First-principles data

PET-OMat-S (machine-learned potential) gives Si2GeSn in P3m1 (-3% biaxial strain in the (10-10) plane, other dimensions held) an energy relative to the unstrained cell of 22.71 meV/atom and a mean in-plane stress, positive in tension of -5.195 GPa.

SCAN+rVV10 predicts that Al6PAs2Sb3 in P3m1 (+0.75% biaxial strain in the (0001) plane) has an energy relative to the unstrained cell of 1.260 meV/atom and a mean in-plane stress, positive in tension of 1.080 GPa.